Calculated properties

- amorphous InGaZnO4 of low density (5.53 g/cm³), 96 O atoms, defect-free, quenched sample 1: DFT-r2SCAN (remark: not checked against measurements; a learned potential made the glass) average initial-state O 1s binding energy shift of the 3 atoms bonded to 3 In and 1 Ga, relative to the average over all O atoms 0.00 eV, average initial-state O 1s binding energy shift of the 7 atoms bonded to 3 In and 1 Zn, relative to the average over all O atoms -0.04 eV, average initial-state O 1s binding energy shift of the 10 atoms bonded to 1 In and 2 Ga, relative to the average over all O atoms 0.04 eV, mean initial-state O 1s BE shift from the all-site mean for the 5 sites with 1 In, 2 Ga and 1 Zn nearest neighbours 0.43 eV, mean initial-state O 1s BE shift from the all-site mean for the 17 sites with 1 In, 1 Ga and 1 Zn nearest neighbours -0.31 eV, mean initial-state O 1s BE shift from the all-site mean for the 7 sites with 1 In, 1 Ga and 2 Zn nearest neighbours 0.12 eV